First-principles data

Crystal; Symmetry; Theory; Result
Ca4SbAs2; I-42d; r2SCAN+rVV10; "per-atom electron population of the occupied Sb(5s) states 1.8; occupied Sb 5s band centre relative to EF -8.30 eV; per-atom electron population of the occupied Sb(5p) states 4.7; occupied Sb 5p band centre relative to EF -1.29 eV; per-atom electron population of the occupied As(4s) states 1.8; occupied As 4s band centre relative to EF -9.44 eV"
Pd6BAs2; P21/c; DFT-r2SCAN; "per-atom electron population of the occupied Pd(4d) states 9.2; occupied Pd 4d band centre relative to EF -3.42 eV; per-atom electron population of the occupied B(2p) states 2.2; occupied B 2p band centre relative to EF -5.42 eV; per-atom electron population of the occupied As(4s) states 1.6; occupied As 4s band centre relative to EF -11.93 eV"
NpIr5P2; Immm; DFT-r2SCAN; "per-atom electron population of the occupied P(3p) states 3.3; occupied P 3p band centre relative to EF -6.35 eV"
Ca2Pd12P7; P-3; DFT-r2SCAN; "per-atom electron population of the occupied Pd(4d) states 9.1; occupied Pd 4d band centre relative to EF -3.82 eV; per-atom electron population of the occupied P(3p) states 3.7; occupied P 3p band centre relative to EF -4.75 eV"
Ti4Co2In5; P2/m; DFT-r2SCAN; "per-atom electron population of the occupied In(5p) states 2.3; occupied In 5p band centre relative to EF -3.25 eV"
PbIrBr6; C2/m; r2SCAN+rVV10; "per-atom electron population of the occupied Pb(6s) states 1.9; occupied Pb 6s band centre relative to EF -7.18 eV; per-atom electron population of the occupied Pb(6p) states 1.4; per-atom electron population of the occupied Ir(5d) states 7.5; occupied Ir 5d band centre relative to EF -2.66 eV; per-atom electron population of the occupied Br(4p) states 5.2"
LaCoGa; P21/c; DFT-r2SCAN; "per-atom electron population of the occupied La(5d) states 2.3; occupied La 5d band centre relative to EF -2.21 eV; per-atom electron population of the occupied La(4f) states 0.3; occupied La 4f band centre relative to EF -1.28 eV; per-atom electron population of the occupied Co(3d) states 7.9; occupied Co 3d band centre relative to EF -1.56 eV"
Sc5Ga2Sn; I4/mcm; DFT-r2SCAN; "per-atom electron population of the occupied Sc(3d) states 1.8; occupied Sc 3d band centre relative to EF -1.44 eV; per-atom electron population of the occupied Ga(4s) states 1.2; occupied Ga 4s band centre relative to EF -6.48 eV; per-atom electron population of the occupied Ga(4p) states 2.8; occupied Ga 4p band centre relative to EF -2.00 eV"